Calculated properties

r²SCAN+rVV10 gives the Mo/o-ZrO2/Mo stack in short circuit ((001)-oriented Pca2_1 film, (110)-oriented metal) (8 cation planes thick, bcc Mo strained to fit the film, abrupt single-domain model, polarization counted from cubic fluorite, with 1/2 O removed for each outermost cation at its top interface, polarized away from the top interface) (remark: not checked against measurements) an out-of-plane polarization in the film's middle as a share of the bulk's of 100 %.
r²SCAN+rVV10 predicts that a shorted capacitor of polar (Pca21) Hf0.5Zr0.5O2 (001) on Ti-ended TiN(111) and under Nb-ended NbN(111) (8 cation planes thick, ordered alloy, rock-salt TiN and rock-salt NbN strained to fit the film, abrupt single-domain model, polarization counted from cubic fluorite, polarized toward the top interface) (remark: not checked against measurements; an electrode reconstructed) has an out-of-plane polarization in the film's middle as a share of the bulk's of 90 %.
r²SCAN+rVV10 gives a tetragonal PbZr0.5Ti0.5O3(001) thin film (space group P4mm) with chromium (001) top and bottom electrodes shorted together (16 cation planes thick, ending in (Zr,Ti)O2 below and PbO above, ordered alloy, bcc Cr strained to fit the film, abrupt single-domain model, polarized toward the top interface) (remark: not checked against measurements) an out-of-plane polarization in the film's middle as a share of the bulk's of 99 %.
r²SCAN+rVV10 predicts that a metal-ferroelectric-metal stack of (111)-oriented Pca2_1 Hf0.5Zr0.5O2 and Pt(111) electrodes at zero bias (6 cation planes thick, ordered alloy, fcc Pt strained to fit the film, abrupt single-domain model, polarization counted from cubic fluorite, with Al in place of all the outermost cations and 1/2 O removed for each outermost cation at its top interface, polarized toward the top interface) (remark: not checked against measurements; an electrode reconstructed) has an out-of-plane polarization in the film's middle as a share of the bulk's of 110 %.
r²SCAN+rVV10 gives a wurtzite AlN(0001) film sandwiched between two Pd(001) electrodes under short-circuit boundary conditions (tFE = 8 cation layers, Pd (FCC) strained to match the FE, single domain, abrupt metal/FE interfaces) (remark: not checked against measurements) an out-of-plane polarization in the film's middle as a share of the bulk's of 99 %.
r²SCAN+rVV10 predicts that a shorted capacitor of wurtzite Al0.67Sc0.33N (0001) between Mo(110) electrodes (8 cation planes thick, ordered alloy with zigzag chains of the rarer cation, bcc Mo strained to fit the film, single domain, with Si in place of all the outermost cations at its top interface, polarized toward the top interface) (remark: not checked against measurements) has an out-of-plane polarization in the film's middle as a share of the bulk's of 105 %.
r²SCAN+rVV10 predicts that a tetragonal PbZr0.5Ti0.5O3(001) thin film (space group P4mm) with rhodium (001) top and bottom electrodes shorted together (17 cation monolayers, PbO-terminated, ordered alloy, fcc Rh electrodes pseudomorphically strained to the film, single domain) (remark: not checked against measurements; the electrode is strained by up to 6.0%; an interface reacted) has an out-of-plane polarization in the film's middle as a share of the bulk's of 101 %.